crystal  system  theory  effective coordination number of Ca  mean interatomic distance from Ca to its bonded neighbors [Å]  effective coordination number of Hf  mean interatomic distance from Hf to its bonded neighbors [Å]  effective coordination number of W  mean interatomic distance from W to its bonded neighbors [Å]
polar orthorhombic (Pca21) HfO2 with Ca on 6.25% of the cation sites and W on 6.25% of the cation sites  stress-free, one quasi-random Hf28Ca2W2O64 cell  r2SCAN+rVV10  6.7  2.290  6.7  2.128  6.3  1.972